Calculated properties

DFT (PBEsol) run on MoPt in Pmma finished: transverse speed of sound in a polycrystal = 3.112 km/s, elastic Debye temperature = 419.7 K